Computed values

Calculations on ordered Sn₀.₅Ge₀.₅I₂ (P2₁, No. 4) with a calculation of effective masses (r2SCAN on HSE06+D3's structure, without spin-orbit coupling) yield a distance from the holes' edge to the other spin's of 0.00 eV.
With a calculation of effective masses (r2SCAN on HSE06's structure, without spin-orbit coupling), we obtain for YGeSbO6 (P312) a distance from the holes' edge to the other spin's of 0.00 eV.
Calculations on CdO (cadmium monoxide) (P4₂/mnm, No. 136) with a calculation of effective masses (r2SCAN on HSE06's structure, without spin-orbit coupling) yield a distance from the holes' edge to the other spin's of 0.00 eV and a mean mass of the heavier carrier in r2SCAN of 0.61 mₑ.
With r2SCAN+D4, we obtain for Si6IBr (P2/m) a distance from the holes' edge to the other spin's of 0.00 eV.